{"compound": "tetragonal NiS (nickel sulphide)", "space_group": "P4_2/mnm, tetragonal", "method": "DFT (r2SCAN)", "CIE 1976 lightness": 86, "CIELAB a*": 0.00, "b*": 8, "CIELAB chroma C*": 8}